Calculated properties

Task: estimate the r2SCAN+rVV10 result for the mercury platinum sulfide HgPtS2 [#14].
Answer: volume per atom 20.6 Å³/atom